According to DFT-r2SCAN, CoGa2Al (space group Cmcm) has a per-atom electron population of the occupied Co(3d) states of 8.0, an EF-referenced center of mass of the occupied Co 3d partial DOS of -2.12 eV, a per-atom electron population of the occupied Ga(4s) states of 1.0, an EF-referenced center of mass of the occupied Ga 4s partial DOS of -6.86 eV, a per-atom electron population of the occupied Ga(4p) states of 2.2 and an EF-referenced center of mass of the occupied Ga 4p partial DOS of -4.52 eV. According to DFT-r2SCAN, YSc (space group Pnma) has a net spin moment of 0.68 μ_B/atom.